* NbTiN [P4/nmm]: AM05 average volume per atom 13 Å^3/atom
* trigonal V$_2$ErRb$_3$O$_8$ [No. 164], keeping the K$_3$ErV$_2$O$_8$ lattice: DFT (PBEsol) maximum spin magnetic moment on a single atom 2.883 μ_B
* MnP-type PdSi [Pnma], at 3 GPa: DFT (r2SCAN) Θ$_D$ (elastic) 421.5 K
* α-quartz GeO$_2$: HLE17 (remark: doubtful) m$_h$* (harmonic average over directions) 5.064 m_e
* tetragonal CaBa$_2$F$_6$ [No. 139]: vdW-DF2 average volume per atom 18 Å^3/atom
* monoclinic LiAs$_3$O$_8$ [No. 12]: hybrid DFT (HSE06) calculated energy gap 3.2 eV
* rhombohedral LiH$_3$N$_3$C$_3$Se$_3$Cl [No. 160], P = 8 GPa: B3LYP calculated minimum direct band gap 2.336 eV
* W3ReMn8 [P3m1]: MACE-MPA-0 (machine-learned potential) c$_{44}$ 100.1 GPa, polycrystalline Poisson's ratio ν (Hill average) 0.318, v$_L$ (polycrystal) 5.427 km/s, transverse wave speed c$_T$ in a polycrystalline solid 2.806 km/s, Θ$_D$ (elastic) 404.0 K